Calculations on AgI in P-6m2 with r2SCAN+rVV10 yield an E_form of -0.1 eV/atom. In experiments on AgI (iodargyrite, P63mc), the formation enthalpy is -14.91 kcal/mol (298 K).
Calculations on HInS2 in Pmn2_1 with r2SCAN, for one domain at 0 K yield an absolute value of the piezoelectric charge constant d33 along the c axis of 17.0 pC/N.
With r2SCAN, from the optical spectrum, we obtain for B4VY in Cmmm a plasma frequency of the conduction electrons of 2.33 eV.
With r2SCAN+rVV10, we obtain for Na2ZrBr6 in P-31m (remark: without LO-TO splitting) a top zone-centre optical mode of 232 cm-1.